First-principles data

crystal  space group  method  result
Mg$_{2}$Sc$_{3}$TiS$_{8}$  R-3m, no. 166  r2SCAN  formation energy -1.94 eV per atom
TiSb  Fm-3m, no. 225  r2SCAN  shear modulus 44 GPa; tensile modulus 113 GPa